Calculated properties

crystal & case & theory & remark & number of contacts per unit area between film Zr and electrode Mo atoms [per nm²] & shortest Zr(film)–Mo(electrode) distance [angstrom] & average Zr(film)–Mo(electrode) bond length [angstrom] \\
\hline
a shorted capacitor of polar (Pca21) Hf0.5Zr0.5O2 (001) between Mo(110) electrodes & 8 cation planes thick, ordered alloy, bcc Mo strained to fit the film, abrupt single-domain model, polarization counted from cubic fluorite, with Ru in place of the metal of the electrode's first plane at its top interface, polarized away from the top interface, at the interface that the polarization points toward & r2SCAN+rVV10 & not checked against measurements; the film reconstructed here & 13.9 & 2.81 & 3.19 \\